First-principles data

At the r2SCAN level, Ti2Pd3Pt3 [P63/mmc] shows a DOS at the Fermi level of 0.23 per eV per atom.

According to r2SCAN+rVV10, CuC$_3$N$_3$H$_4$Br [P$\bar{1}$] has a m$_e$* (11° from [101]) of 1.6 m0, a m$_e$* (18° from [1$\bar{1}$$\bar{1}$]) of 5.5 m0 and a m$_e$* (16° from [11$\bar{1}$]) of 12 m0.

At the r2SCAN level, Ge$_4$La$_3$Ru$_4$ [I$\bar{4}$3m] shows a distance between the nearest ruthenium and germanium atoms of 2.41 Å and a distance between the nearest lanthanum and germanium atoms of 3.14 Å.

According to r2SCAN+rVV10, C$_3$H$_{10}$CuO$_8$ [P$\bar{1}$] has a ΔE$_{hull}$ of 52 meV/atom, a cohesive energy per atom of 4.30 eV/atom and a D$_{calc}$ of 2.18 g/cc.